Relaxed structures from a DFT study of a free-standing 1.11 nm thick (10-11) film of Ti (P63/mmc); 10 atomic layers, both faces Ti-terminated and cut 0.37 Å above the next layer

They can include metastable forms, forms that only their symmetry keeps from distorting, and reference structures, such as a clean host or a free molecule. Many lattices were held, and may come from another functional.

A film (10 Ti atoms), relaxed in PBEsol:
10
Lattice="2.9357 0 0 1.4679 5.2894 0 0 0 24.3" pbc="T T F"
Ti 2.936 3.031 7.715
Ti 2.936 0.145 8.1
Ti 1.468 1.895 9.755
Ti 2.936 4.307 10.153
Ti 2.936 0.614 11.966
Ti 1.468 3.052 12.334
Ti 2.936 4.649 14.147
Ti 2.936 1.771 14.545
Ti 1.468 3.521 16.2
Ti 1.468 0.635 16.585

A film (10 Ti atoms), relaxed in r2SCAN:
10
Lattice="2.9357 0 0 1.4679 5.2894 0 0 0 24.3" pbc="T T F"
Ti 2.936 2.967 7.6
Ti 2.936 0.204 7.999
Ti 1.468 1.869 9.724
Ti 2.936 4.313 10.064
Ti 2.936 0.603 11.957
Ti 1.468 3.063 12.343
Ti 2.936 4.642 14.236
Ti 2.936 1.797 14.576
Ti 1.468 3.462 16.301
Ti 1.468 0.699 16.7
